Q: What does r2SCAN+rVV10 give for cubic C(110)/In4Sn3O12(001)?
A: The minimum distance across the interface d_min is 1.38 Å.

Q: What does r2SCAN+rVV10 with HSE06 band edges give for 1L-MgAl2S4/1L-PtTeSe?
A: The conduction band offset of the top layer with respect to the bottom layer is 1.539 eV.

Q: What does HSE06 hybrid DFT give for an AgInS2(110)/AlInP2(100) [zincblende (110)] junction (remark: not checked against measurements)?
A: The valence band offset of the film with respect to the substrate is -0.46 eV and the conduction band offset of the film with respect to the substrate is -1.19 eV.

Task: estimate the HSE06+SOC result for Mg0.5625Cd0.4375Se/CdTe0.0625S0.9375, strained to InP (001).
Answer: conduction band offset of the second layer with respect to the first layer -0.557 eV, valence band offset of the first layer with respect to the second layer -0.104 eV, calculated band gap Eg of the first layer 2.450 eV and calculated band gap Eg of the second layer 1.790 eV

Q: What does r2SCAN meta-GGA give for amorphous Si0.8Hf0.2O1.45N0.36 on GaN (remark: a learned potential made the glass)?
A: The density ρ of the insulating film is 3.555 g/cm³ and the high-frequency dielectric constant of the insulator is 2.685.

Q: What does r2SCAN+rVV10 give for Fm-3m VN(100) on P63/mmc MgMoN2(10-12) (remark: this method failed a lab check: work of separation)?
A: The work of separation W_sep is 2.48 J m⁻².

Task: estimate the r2SCAN+rVV10 with HSE06 band edges result for P43212 Cu2S(102) on Pnma GeSe(100).
Answer: valence band offset of the film with respect to the substrate 0.15 eV and conduction band offset of the film with respect to the substrate 0.13 eV

Task: estimate the r2SCAN+rVV10 result for Ag(001) on V2O5(001) (shcherbinaite structure) (remark: this method failed a lab check: a work of adhesion's change between two substrates).
Answer: work of separation W_sep 0.82 J m⁻², work of adhesion (lesser of the work of separation and twice the metal surface energy) 0.82 J m⁻² and Young contact angle θY 112 degrees

Task: estimate the r2SCAN meta-GGA result for arsenic replacing silicon at the interface between NiSi(001) and Si(001) (at a coverage of 0.56 × 10¹⁴ atoms cm⁻²) (remark: an idealized interface; this method failed its lab check).
Answer: dopant-induced shift of the electron Schottky barrier -0.06 eV

Q: What does r2SCAN+rVV10 with HSE06 band edges give for Pnma LaLuO3(001) on Pbam PbZrO3(100)?
A: The valence band offset of the film with respect to the substrate is -1.62 eV and the conduction band offset of the film with respect to the substrate is 1.40 eV.

Task: estimate the a dielectric-dependent hybrid+SOC result for PbTi0.5Hf0.5O3/BaSnO3, strained to NdScO3 (001) (remark: this method failed a lab check: barrier for electrons).
Answer: conduction band offset of the second layer with respect to the first layer -1.128 eV

Q: What does r2SCAN with hybrid band edges give for amorphous Ta0.8Zr0.2O2.4/SiGe3 (remark: a learned potential made the glass; this method failed its lab check)?
A: The conduction band offset of the insulator with respect to the semiconductor is 1.253 eV and the valence band offset of the semiconductor with respect to the insulator is 3.492 eV.